DFT results

At the r²SCAN level, monoclinic Na$_{2}$UO$_{2}$Se$_{2}$ (space group C2/m, #12) shows an E$_{f}$ of -2.1 eV per atom.
At the r2SCAN+U+rVV10 level, Rb2LiMnCl6 (space group P-3m1) shows an E$_{f}$ of -1.9 eV per atom.
According to r2SCAN+U, CaTbMo2O8 (space group I-4) has an E$_{f}$ of -2.8 eV per atom.
According to r2SCAN+rVV10, monoclinic C$_{8}$H$_{12}$CuN$_{6}$O$_{6}$S$_{2}$ (space group P2$_{1}$/c, #14) has an E$_{f}$ of -0.1 eV per atom.
According to r²SCAN, Li3P7 (space group P212121) has an E$_{f}$ of -0.4 eV per atom.
At the r2SCAN+rVV10 level, orthorhombic Ba$_{3}$Bi$_{2}$O (space group Cmcm, #63) shows an E$_{f}$ of -1.7 eV per atom.
At the r²SCAN level, tetragonal Ra$_{2}$CuWO$_{6}$ (space group I4/mmm, #139) shows an E$_{f}$ of -2.4 eV per atom.
At the r2SCAN+rVV10 level, rhombohedral K$_{4}$LiCe$_{3}$Se$_{8}$ (space group R$\bar{3}$m, #166) shows an E$_{f}$ of -1.8 eV per atom.
At the r2SCAN+U level, monoclinic Fe$_{2}$(PO$_{4}$)Cl (space group C2/c, #15) shows an E$_{f}$ of -2.0 eV per atom.
According to r²SCAN, rhombohedral RbClO$_{3}$ (rubidium chlorate) (space group R3m, #160) has an E$_{f}$ of -0.8 eV per atom. Experimentally, it has a formation enthalpy of -93.8 kcal/mol (298 K).
According to r2SCAN+rVV10, triclinic C$_{30}$H$_{16}$Cl$_{2}$CuN$_{4}$O$_{4}$ (space group P$\bar{1}$, #2) has an E$_{f}$ of -0.1 eV per atom.
At the r²SCAN level, rhombohedral MgSc$_{2}$HfO$_{6}$ (space group R3, #146) shows an E$_{f}$ of -3.6 eV per atom.
According to r2SCAN+rVV10, BaLaAuTe2S (space group Cmcm) has an E$_{f}$ of -1.6 eV per atom.
At the r2SCAN+rVV10 level, monoclinic Tl$_{2}$CrPaSe$_{4}$ (space group P2/m, #10) shows an E$_{f}$ of -0.9 eV per atom.
According to r²SCAN, orthorhombic Y$_{2}$TiSnO$_{7}$ (space group Imma, #74) has an E$_{f}$ of -3.2 eV per atom.
At the r2SCAN+rVV10 level, orthorhombic CsBiHg$_{2}$S$_{4}$ (space group I222, #23) shows an E$_{f}$ of -0.5 eV per atom.